DFT results

low-density non-crystalline InGaZnO$_{4}$ (mass density 5.53 g/cm³), In atom (bonded to 5 O; to 6 O without the defect; 2.23 Å from the defect) at an O vacancy (charge +2; the missing O was bonded to 1 In and 3 Zn; nearest metals Zn at 2.1 Å, In at 2.2 Å, Zn at 2.7 Å, Zn at 2.8 Å and Ga at 3.3 Å)
functional: LAK on r2SCAN geometries
remark: such values missed their lab check, which had only other elements; a learned potential made the glass
¹¹⁵In NMR quadrupolar coupling parameter C_Q: -226 MHz